Computed values

β-gallium oxide in #12, complex of a Ti substitutional on Ga and a N substitutional on O (TiGa–NO), minimum-energy configuration at every charge state
functional: HSE06
remark: the pair may not be bound; not checked against measurements
ΔE$_{f}$ (q = +2, E$_{F}$ = E$_{VBM}$) at a hydrostatic volume change ΔV/V$_{0}$ = -1.5%: 86 meV
ΔE$_{f}$ (q = +2, E$_{F}$ = E$_{VBM}$) at a hydrostatic volume change ΔV/V$_{0}$ = +1.5%: -84 meV
strain-induced shift in formation energy under -2% in-plane biaxial strain on (001), q = +2, E$_{F}$ = E$_{VBM}$: 436 meV
strain-induced shift in formation energy under +2% in-plane biaxial strain on (001), q = +2, E$_{F}$ = E$_{VBM}$: -217 meV
ΔE$_{f}$ (q = +2, E$_{F}$ = E$_{VBM}$) at -1% strain under uniaxial stress along [100]: 102 meV
ΔE$_{f}$ (q = +2, E$_{F}$ = E$_{VBM}$) at +1% strain under uniaxial stress along [100]: -96 meV

4H-silicon carbide, Co in an interstitial position (Co$_\text{i}$), minimum-energy configuration at every charge state
functional: HSE06
remark: not checked against measurements
ΔE$_{f}$ (q = -1, E$_{F}$ = E$_{VBM}$) at a hydrostatic volume change ΔV/V$_{0}$ = -1.5%: 171 meV
ΔE$_{f}$ (q = -1, E$_{F}$ = E$_{VBM}$) at a hydrostatic volume change ΔV/V$_{0}$ = +1.5%: -162 meV
strain-induced shift in formation energy under -2% in-plane biaxial strain on (001), q = -1, E$_{F}$ = E$_{VBM}$: 318 meV
strain-induced shift in formation energy under +2% in-plane biaxial strain on (001), q = -1, E$_{F}$ = E$_{VBM}$: -476 meV
ΔE$_{f}$ (q = -1, E$_{F}$ = E$_{VBM}$) at -1% strain under uniaxial stress along [100]: 9 meV
ΔE$_{f}$ (q = -1, E$_{F}$ = E$_{VBM}$) at +1% strain under uniaxial stress along [100]: -115 meV

gallium nitride, complex of a N vacancy and a B substitutional on Ga (VN–BGa), minimum-energy configuration at every charge state
functional: HSE06
remark: not checked against measurements
ΔE$_{f}$ (q = +3, E$_{F}$ = E$_{VBM}$) at a hydrostatic volume change ΔV/V$_{0}$ = -1.5%: 6 meV
ΔE$_{f}$ (q = +3, E$_{F}$ = E$_{VBM}$) at a hydrostatic volume change ΔV/V$_{0}$ = +1.5%: -16 meV
strain-induced shift in formation energy under -2% in-plane biaxial strain on (001), q = +3, E$_{F}$ = E$_{VBM}$: 261 meV
strain-induced shift in formation energy under +2% in-plane biaxial strain on (001), q = +3, E$_{F}$ = E$_{VBM}$: 49 meV
formation energy at -1% strain under [100] uniaxial stress relative to the unstrained crystal, charge state +3, energetically most favourable orientation, Fermi level at the valence band maximum: 99 meV
formation energy at +1% strain under [100] uniaxial stress relative to the unstrained crystal, charge state +3, energetically most favourable orientation, Fermi level at the valence band maximum: 20 meV

monoclinic zirconia in #14, Bi substitutional on Zr (BiZr), minimum-energy configuration at every charge state
functional: HSE06
remark: not checked against measurements
ΔE$_{f}$ (q = -1, E$_{F}$ = E$_{VBM}$) at a hydrostatic volume change ΔV/V$_{0}$ = -1.5%: 215 meV
ΔE$_{f}$ (q = -1, E$_{F}$ = E$_{VBM}$) at a hydrostatic volume change ΔV/V$_{0}$ = +1.5%: -212 meV
strain-induced shift in formation energy under -2% in-plane biaxial strain on (001), q = -1, E$_{F}$ = E$_{VBM}$: 444 meV
strain-induced shift in formation energy under +2% in-plane biaxial strain on (001), q = -1, E$_{F}$ = E$_{VBM}$: -413 meV
ΔE$_{f}$ (q = -1, E$_{F}$ = E$_{VBM}$) at -1% strain under uniaxial stress along [100]: 92 meV
ΔE$_{f}$ (q = -1, E$_{F}$ = E$_{VBM}$) at +1% strain under uniaxial stress along [100]: -97 meV

wurtzite ZnO in P63mc, Hf on Zn's site, in its lowest form at each charge
functional: HSE06
remark: not checked against measurements
ΔE$_{f}$ (q = +2, E$_{F}$ = E$_{VBM}$) at a hydrostatic volume change ΔV/V$_{0}$ = -1.5%: 164 meV
ΔE$_{f}$ (q = +2, E$_{F}$ = E$_{VBM}$) at a hydrostatic volume change ΔV/V$_{0}$ = +1.5%: -163 meV
strain-induced shift in formation energy under -2% in-plane biaxial strain on (001), q = +2, E$_{F}$ = E$_{VBM}$: 351 meV
ΔE$_{f}$ (q = +2, E$_{F}$ = E$_{VBM}$) at -1% strain under uniaxial stress along [100]: 86 meV
ΔE$_{f}$ (q = +2, E$_{F}$ = E$_{VBM}$) at +1% strain under uniaxial stress along [100]: -23 meV

aluminum nitride, complex of a native N interstitial and a Ge substitutional on Al (N$_\text{i}$–Ge$_\text{Al}$), minimum-energy configuration at every charge state
functional: HSE06
remark: not checked against measurements
ΔE$_{f}$ (q = -2, E$_{F}$ = E$_{VBM}$) at a hydrostatic volume change ΔV/V$_{0}$ = -1.5%: 281 meV
ΔE$_{f}$ (q = -2, E$_{F}$ = E$_{VBM}$) at a hydrostatic volume change ΔV/V$_{0}$ = +1.5%: -278 meV
strain-induced shift in formation energy under -2% in-plane biaxial strain on (001), q = -2, E$_{F}$ = E$_{VBM}$: 700 meV
strain-induced shift in formation energy under +2% in-plane biaxial strain on (001), q = -2, E$_{F}$ = E$_{VBM}$: -779 meV
formation energy at -1% strain under [100] uniaxial stress relative to the unstrained crystal, charge state -2, energetically most favourable orientation, Fermi level at the valence band maximum: 72 meV
formation energy at +1% strain under [100] uniaxial stress relative to the unstrained crystal, charge state -2, energetically most favourable orientation, Fermi level at the valence band maximum: -172 meV

alpha-molybdenum disilicide in #139, Co substitutional on Mo (CoMo)
functional: PBEsol
remark: not checked against measurements
formation energy relative to the unstrained crystal at -1.5% hydrostatic volume strain: -81 meV
formation energy relative to the unstrained crystal at +1.5% hydrostatic volume strain: 73 meV
ΔE$_{f}$ at +2% biaxial strain in the (001) plane: 73 meV
change in defect formation energy at -1% strain under uniaxial stress along [100]: -37 meV
change in defect formation energy at +1% strain under uniaxial stress along [100]: 12 meV

magnesium oxide, Mn substitutional on Mg (MnMg), minimum-energy configuration at every charge state
functional: HSE06
remark: the supercell may bias an open shell's anisotropy; not checked against measurements
ΔE$_{f}$ (q = +2, E$_{F}$ = E$_{VBM}$) at a hydrostatic volume change ΔV/V$_{0}$ = -1.5%: 7 meV
ΔE$_{f}$ (q = +2, E$_{F}$ = E$_{VBM}$) at a hydrostatic volume change ΔV/V$_{0}$ = +1.5%: -7 meV
change in defect formation energy at -2% biaxial strain in the (001) plane, most favorable orientation, charge state +2, Fermi level at the VBM: 98 meV
change in defect formation energy at +2% biaxial strain in the (001) plane, most favorable orientation, charge state +2, Fermi level at the VBM: 25 meV
formation energy at -1% strain under [110] uniaxial stress relative to the unstrained crystal, charge state +2, energetically most favourable orientation, Fermi level at the valence band maximum: 67 meV
formation energy at +1% strain under [110] uniaxial stress relative to the unstrained crystal, charge state +2, energetically most favourable orientation, Fermi level at the valence band maximum: 86 meV